| Formula | Space group | Method | Result |
|---|---|---|---|
| rhombohedral Ca3SbP | R3c | r2SCAN+rVV10 | absolute value of the nuclear quadrupole coupling constant of antimony 63.7 MHz; frequency of the uppermost Sb NQR line 19.1 MHz; electric field gradient (EFG) V_zz at phosphorus nuclei -0.25 ×10²¹ V/m²; EFG asymmetry parameter η at the P site 0.00 |
| trigonal RbNaZrCl6 | P-31c | r2SCAN+rVV10 | absolute value of the nuclear quadrupole coupling constant of sodium 0.478 MHz; frequency of the uppermost Na NQR line 0.239 MHz; electric field gradient (EFG) V_zz at zirconium nuclei -0.72 ×10²¹ V/m²; EFG asymmetry parameter η at the Zr site 0.00; absolute value of the nuclear quadrupole coupling constant of zirconium 3.06 MHz; frequency of the uppermost Zr NQR line 0.918 MHz |
| tetragonal CaLaIn2 | P4/mmm | r²SCAN | absolute value of the nuclear quadrupole coupling constant of lanthanum 3.64 MHz; frequency of the uppermost La NQR line 0.780 MHz; electric field gradient (EFG) V_zz at indium nuclei -0.76 ×10²¹ V/m²; EFG asymmetry parameter η at the In site 0.00; absolute value of the nuclear quadrupole coupling constant of indium 14.2 MHz; frequency of the uppermost In NQR line 2.37 MHz |
| tetragonal YRh2GaGe | I4mm | r²SCAN | absolute value of the nuclear quadrupole coupling constant of gallium 7.53 MHz; frequency of the uppermost Ga NQR line 3.76 MHz; electric field gradient (EFG) V_zz at germanium nuclei 2.84 ×10²¹ V/m²; EFG asymmetry parameter η at the Ge site 0.00; absolute value of the nuclear quadrupole coupling constant of germanium 13.4 MHz; frequency of the uppermost Ge NQR line 2.24 MHz |
| tetragonal LaNiCuGa2 | P4/nmm | r²SCAN | absolute value of the nuclear quadrupole coupling constant of nickel 4.92 MHz; frequency of the uppermost Ni NQR line 2.46 MHz; electric field gradient (EFG) V_zz at copper nuclei 0.00 ×10²¹ V/m² |
| orthorhombic In2GaBr3 | Immm | r2SCAN+rVV10 | absolute value of the nuclear quadrupole coupling constant of gallium 6.29 MHz; frequency of the uppermost Ga NQR line 3.17 MHz |
| triclinic NiV2O4(SeO3)2 | P-1 | r2SCAN+U | absolute value of the nuclear quadrupole coupling constant of vanadium 6.06 MHz; frequency of the uppermost V NQR line 1.21 MHz; electric field gradient (EFG) V_zz at selenium nuclei -38.1 ×10²¹ V/m²; EFG asymmetry parameter η at the Se site 0.24 |
| ZrTiNi2 | R-3m | r²SCAN | absolute value of the nuclear quadrupole coupling constant of titanium 46.9 MHz; frequency of the uppermost Ti NQR line 10.1 MHz; electric field gradient (EFG) V_zz at nickel nuclei 1.72 ×10²¹ V/m²; EFG asymmetry parameter η at the Ni site 0.00; absolute value of the nuclear quadrupole coupling constant of nickel 6.72 MHz; frequency of the uppermost Ni NQR line 3.36 MHz |
| orthorhombic NiTiVS4 | Imma | r²SCAN | absolute value of the nuclear quadrupole coupling constant of titanium 8.89 MHz; frequency of the uppermost Ti NQR line 1.83 MHz; electric field gradient (EFG) V_zz at vanadium nuclei -2.83 ×10²¹ V/m²; EFG asymmetry parameter η at the V site 0.70; absolute value of the nuclear quadrupole coupling constant of vanadium 3.56 MHz; frequency of the uppermost V NQR line 0.723 MHz |
| monoclinic EuHf(AsO4)2 | C2 | r²SCAN | absolute value of the nuclear quadrupole coupling constant of hafnium 1620 MHz; frequency of the uppermost Hf NQR line 344 MHz; electric field gradient (EFG) V_zz at arsenic nuclei -7.67 ×10²¹ V/m²; EFG asymmetry parameter η at the As site 0.21; absolute value of the nuclear quadrupole coupling constant of arsenic 57.7 MHz; frequency of the uppermost As NQR line 29.0 MHz |
| triclinic RbBiSn2Cl8 | P-1 | r2SCAN+rVV10 | absolute value of the nuclear quadrupole coupling constant of bismuth 121 MHz; frequency of the uppermost Bi NQR line 19.6 MHz; electric field gradient (EFG) V_zz at tin nuclei -16.0 ×10²¹ V/m²; EFG asymmetry parameter η at the Sn site 0.17 |
| YRhIrGa2 | I-4m2 | r²SCAN | absolute value of the nuclear quadrupole coupling constant of gallium 11.2 MHz; frequency of the uppermost Ga NQR line 5.86 MHz |
| orthorhombic SrMgAuZn2 | Imm2 | r²SCAN | absolute value of the nuclear quadrupole coupling constant of magnesium 2.33 MHz; frequency of the uppermost Mg NQR line 0.630 MHz |
| MgRuB4 | Pbam | r²SCAN | absolute value of the nuclear quadrupole coupling constant of ruthenium 13.3 MHz; frequency of the uppermost Ru NQR line 3.80 MHz |
| triclinic C15H13Cl3LuN3O | P-1 | r2SCAN+rVV10 | absolute value of the nuclear quadrupole coupling constant of oxygen 9.00 MHz; frequency of the uppermost O NQR line 2.53 MHz |
| trigonal Ba3Ti2VO8 | P-3m1 | r2SCAN+U | absolute value of the nuclear quadrupole coupling constant of vanadium 1.40 MHz; frequency of the uppermost V NQR line 0.300 MHz |
| orthorhombic CaCuZn3 | Cmcm | r²SCAN | absolute value of the nuclear quadrupole coupling constant of copper 17.4 MHz; frequency of the uppermost Cu NQR line 8.89 MHz |
| beta-NaBH4 | P42/nmc | r²SCAN | absolute value of the nuclear quadrupole coupling constant of boron 0.0056 MHz; frequency of the uppermost B NQR line 0.0028 MHz; electric field gradient (EFG) V_zz at hydrogen nuclei 1.80 ×10²¹ V/m²; EFG asymmetry parameter η at the H site 0.01; absolute value of the nuclear quadrupole coupling constant of hydrogen 0.124 MHz; frequency of the uppermost H NQR line 0.094 MHz |
| tetragonal Zr2FePdCu2In2 | P-4m2 | r²SCAN | absolute value of the nuclear quadrupole coupling constant of indium 34.2 MHz; frequency of the uppermost In NQR line 5.62 MHz |
| CsCoScSe3 | Cmcm | r2SCAN+rVV10 | absolute value of the nuclear quadrupole coupling constant of cobalt 8.37 MHz; frequency of the uppermost Co NQR line 1.70 MHz; electric field gradient (EFG) V_zz at scandium nuclei 1.64 ×10²¹ V/m²; EFG asymmetry parameter η at the Sc site 0.10; absolute value of the nuclear quadrupole coupling constant of scandium 8.74 MHz; frequency of the uppermost Sc NQR line 1.87 MHz |
| stannite Cu2MnSnSe4 | I-42m | r²SCAN | absolute value of the nuclear quadrupole coupling constant of manganese 3.84 MHz; frequency of the uppermost Mn NQR line 1.15 MHz; electric field gradient (EFG) V_zz at tin nuclei 0.08 ×10²¹ V/m²; EFG asymmetry parameter η at the Sn site 0.29; electric field gradient (EFG) V_zz at selenium nuclei 26.1 ×10²¹ V/m²; EFG asymmetry parameter η at the Se site 0.01 |
| rhombohedral Rb3Ce3TiTe8 | R-3m | r2SCAN+rVV10 | absolute value of the nuclear quadrupole coupling constant of titanium 2.51 MHz; frequency of the uppermost Ti NQR line 0.537 MHz |
| Ta2W5Mo | Pbam | r²SCAN | absolute value of the nuclear quadrupole coupling constant of molybdenum 0.987 MHz; frequency of the uppermost Mo NQR line 0.273 MHz |
| monoclinic CaLaY4 | C2/m | r²SCAN | absolute value of the nuclear quadrupole coupling constant of lanthanum 8.87 MHz; frequency of the uppermost La NQR line 1.82 MHz |